Crystal	Space group	System	Method	Remark	Result
NbNiPt	No. 15	ε_biax = +4.5% in the (001) plane, all other strains zero	GGA-PBEsol	without LO-TO splitting	highest-frequency Γ mode without LO–TO splitting 248 cm^-1
InAl₃N₃Sb	No. 6	using the InAl₃N₃As cell parameters	r²SCAN	-	lowest q = 0 optical phonon frequency ν_opt (minus sign if imaginary) 43.10 cm^-1